Computed values

Pb7S5Se2 (space group I4/mmm, tetragonal), neutral sulfur antisite on the selenium site, calculated in a cell of 28 atoms | DD-RSH-CAM | calculated widest gap near the Fermi level: 0.599 eV | calculated gap between filled and empty levels: 0.599 eV
Y2MgSiO6 (space group R-3, rhombohedral), neutral magnesium vacancy, 40-atom supercell, referenced to the pure elements | MACE-MPA-0 (machine-learned potential) | formation energy: 6.2 eV
TeAsCl (space group P63mc, hexagonal), two-dimensional structure, 3 monolayers | r²SCAN+D3(BJ) (remark: doubtful) | work function: 7.3 eV
SnIn2GeTe4 (space group P2/m, monoclinic), substitutional bismuth impurity at the tellurium site (next to 2 Ge, 3 In and 1 Sn), 4.17% Bi doping | mBEEF | density of states within about 0.4 eV of the Fermi level: 0.393 states/eV per atom
Al8C3N4 (space group R-3m, rhombohedral), substitutional chlorine impurity at the carbon site (4-fold site), 1-in-12 replacement | hybrid DFT (HSE06) | substitution energy: 1.8 eV
La6BiSe5 (space group C2/m), (010) surface, 6.5 Å film | PET-OMAD-S (machine-learned potential) | surface energy: 0.8 J/m²
WMoSSe3 (space group P21/m), sheet, 1 layer | DFT (LDA) (remark: doubtful) | electron affinity: 4.0 eV
CdCl2, neutral cadmium vacancy in a sheet, calculated in a cell of 36 atoms | DFT (PBEsol) | work function: 7.9 eV
InPd4Pt2 (space group C2/m, monoclinic) | hybrid DFT (HSE06) | calculated band gap: 0.0 eV
Cu6NiCo (space group P3m1, trigonal), (11-20) face, 6.2 Å slab | DFT (r2SCAN) | net magnetic moment: 0.3 μB per atom
A15 RhNb3, substitutional hafnium impurity at the niobium site, 1-in-24 replacement | DFT (LDA) | density of states within about 0.4 eV of the Fermi level: 0.903 states/eV per atom
PtRhGe2 (space group Pmn21, orthorhombic), substitutional silver impurity at the rhodium site, 1-in-8 replacement | DFT (r2SCAN) | substitution energy: 1.9 eV
Ca2MgZn3 (space group P63/mmc), Cd substituting for Mg, 1 in 6 | DFT (r2SCAN) | lattice constant a: 5.711 Å | lattice constant c: 9.105 Å | mean distance from the doped site to its 6 nearest neighbours: 2.855 Å | change in volume per atom: -0.510 %
Ti3VC3N (space group R3m, rhombohedral), neutral carbon vacancy (site 1 of 3), calculated in a cell of 32 atoms | DFT (PBEsol) | density of states within about 0.4 eV of the Fermi level: 0.354 states/eV per atom
Fe3CrV4 (space group P4/mmm, tetragonal), neutral vanadium vacancy (8-fold site), calculated in a cell of 32 atoms | DFT (PBEsol) | mean outward shift of the defect site's first shell of neighbours: -0.021 Å | largest shift of a host atom: 0.082 Å
AgPd3Ca2 (space group R-3m, rhombohedral) | optPBE-vdW | bulk modulus: 84 GPa